Simulation summary

Compound & Symmetry & Method & Theoretical largest energy gap near the Fermi level [eV] & Theoretical energy gap between occupied and unoccupied states [eV] \\
\hline
Cd6HgTe7 & R3m, No. 160 & vdW-DF-cx & 0.422 & 0.422 \\